DFT results

HSE06+BSE gives Sn4MgZnO6 in Pm a 50th-percentile optical transition energy of 3.589 eV.
DFT (PBEsol) gives CoPd₂Ge₅Sb₃ in #1 a DOS within ~0.4 eV of EF of 0.396 states/eV per atom.
HSE06+D3 gives NiO2 in P63mc a theoretical lowest direct bandgap of 2.821 eV.
WC predicts that La₆CoRhC₈ in #2 has a DOS within ~0.4 eV of EF of 0.345 states/eV per atom.
PET-OMat-S (machine-learned potential) predicts that a calcium-on-gold substitution in Nb₃Au₂ in #139 (1 in every 10 substituted) has an energy of substitution of 1.3 eV.
DFT (r2SCAN) predicts that MnPt6Ni5 in P2/m has a total magnetic moment per atom of 0.8 μB/atom.
DFT (r2SCAN) predicts that a (010) slab of Ca₃Pd₄Sn₂ in #12 (4.5 Å thick film) (remark: doubtful) has a DOS within ~0.2 eV of EF of 0.369 states/eV per atom.
DFT (LDA) predicts that a neutral hydrogen interstitial in YInAl₂N₄ in #82 (40 atoms per supercell, pure elements as reference) (remark: doubtful: it includes the strain energy of another functional's geometry) has a formation energy E_f of 0.9 eV.
GW (G0W0 from r²SCAN) gives a calcium-on-barium substitution in Ba₄O₃ in #215 (1 in every 16 substituted) a theoretical largest gap near EF of 0.868 eV and a theoretical energy gap between occupied and unoccupied states of 0.213 eV.
hybrid DFT (HSE06) gives a neutral platinum monovacancy in YPt₂Zn in #123 (calculated in a cell of 32 atoms) a DOS within ~0.4 eV of EF of 0.229 states/eV per atom.
DFT (r2SCAN) gives a neutral palladium monovacancy (site 1 of 5) in CrPd₁₄Te in #123 (calculated in a cell of 32 atoms) an average outward displacement of the defect's nearest neighbors of -0.051 angstrom and a largest displacement of a host atom of 0.077 angstrom.
DFT (PBEsol) gives Zr₄CuC₂ in #63 a DOS within ~0.4 eV of EF of 0.627 states/eV per atom.